* NiAuBi3 [P21/m]: GGA-PBEsol N(E) within ~0.2 eV of EF 0.452 states/eV per atom, Hill shear modulus 18.32 GPa, Young's modulus E in the Hill approximation 49.97 GPa, Voigt-Reuss-Hill Poisson ratio ν_VRH 0.364, speed of sound (longitudinal, polycrystalline) 2.651 km/s, S-wave velocity of the polycrystalline material 1.225 km/s
* BaRh3Al2 [P6/mmm], on the lattice of BaRh3Sn2: LDA (remark: doubtful: the k-mesh, or the interpolation on it, may be too coarse) N(E) within ~0.2 eV of EF 0.565 states/eV per atom
* Pt3S2Se4 [P3m1], on the lattice of Sn3S2Se4: HSE06 computed band-gap energy 0.9 eV
* Zr4AgAl3 [I4/mmm]: LDA mean atomic volume 18 Å^3/atom
* CuHg2InS4 [Cm], on the lattice of CuHg2InSe4: GGA-PBEsol (remark: without LO-TO splitting) ω_max(Γ) 256 cm⁻¹
* Zr2TiS3H3Br3 [Cm]: HSE06+D3(BJ) softest optical mode frequency at q = 0 (negative if unstable) 131.1 cm⁻¹
* ordered Sn0.5Si0.5O2 [Cmmm], -3% biaxial strain in the (001) plane: HSE06 computed band-gap energy 4.7 eV
* ZnCd2Se3 [P3m1], -2% uniaxial strain along [0001]: Stillinger-Weber (force field) strain energy Es 2.698 meV atom⁻¹, uniaxial stress σ (positive in tension) -1.676 GPa
* CaZr2Ir2 [I4/mmm], -3% biaxial strain in the (001) plane: PET-OMAD-S (machine-learned potential) strain energy Es 21.46 meV atom⁻¹, average in-plane normal stress (+ tensile, − compressive) -5.102 GPa
* YFe2Si2 [I4/mmm]: LDA softest optical mode frequency at q = 0 (negative if unstable) 169.4 cm⁻¹
* ordered Sc0.875In0.125N [I4/mmm]: r²SCAN mean atomic volume 12 Å^3/atom
* Ag4TeSe [P4mm]: HSE06 computed minimum vertical band gap 2.494 eV, harmonic average of the effective mass of holes over crystal directions 0.469 m_e